Calculated properties

Q: What does r2SCAN meta-GGA give for trigonal AgTiB (space group P-3m1, trigonal)?
A: The density of states within about 0.2 eV of the Fermi level is 0.468 states/eV per atom.